Calculated properties

We ran r2SCAN+rVV10 on LiAuI₂ in P4₂22 and found that its mass per unit volume is 5.77 g/cm^3 and its crystal binding energy relative to isolated atoms is 2.73 eV per atom. We ran an optimally tuned hybrid with spin-orbit coupling on double perovskite Ba₂YSbO₆ and found that its calculated bandgap energy is 6.48 eV. When Li₃VO₄ in I4̄2m is calculated with GGA-PBEsol, the mass per unit volume is 2.69 g/cm^3. We ran GGA-PBE on TiNb₂MoN₄ in R3̄m and found that its G is 194 GPa and its Young's modulus of elasticity is 482 GPa. When Cr₃S₈ in R3̄ is calculated with r²SCAN, the atomic volume is 17.5 Å3/atom. When PuNi3-type YIr₃ is calculated with r²SCAN, the heat of formation is -0.64 eV per atom. We ran HSE06+D3 on YHBr₂ in P6₃/mmc and found that its heat of formation is -1.75 eV per atom. We ran GGA-PBE on Cs₂Au₂Hg in Ibam and found that its heat of formation is -0.28 eV per atom.